Task: estimate the r2SCAN+rVV10 result for orthorhombic InSe4SnZn in Imma, no. 74.
Answer: partial DOS of Zn 3d states at E_F per eV and Zn atom 0.006, partial DOS of In 5s states at E_F per eV and In atom 0.065, partial DOS of In 5p states at E_F per eV and In atom 0.011, partial DOS of Sn 5s states at E_F per eV and Sn atom 0.56, partial DOS of Sn 5p states at E_F per eV and Sn atom 0.024 and partial DOS of Se 4p states at E_F per eV and Se atom 0.28

Q: What does HSE give for orthorhombic AmCoFrS3 in Cmcm, no. 63?
A: The computed smallest direct gap is 1.15 eV.

Q: What does r²SCAN give for cubic Ba2DyO6Sb in Fm-3m, no. 225?
A: The Ba-site V_zz is 0.00 ×10²¹ V/m², the Dy-site V_zz is 0.00 ×10²¹ V/m², the Sb-site V_zz is 0.00 ×10²¹ V/m², the O-site V_zz is 6.46 ×10²¹ V/m², the O-site field-gradient asymmetry parameter is 0.00 and the O NQCC (absolute value) is 4.00 MHz.

Q: What does r²SCAN give for CoRhPd2As2 in P-4m2?
A: The unscreened plasma frequency is 2.91 eV, the r.m.s. Fermi speed is 5.52 ×10⁵ m/s, the bulk resistivity × electron mean free path is 32.7 ×10⁻¹⁶ Ω m², the ħω_p,min is 2.47 eV, the largest principal value of ω_p is 3.11 eV and the ρλ along the most favorable axis is 29.0 ×10⁻¹⁶ Ω m².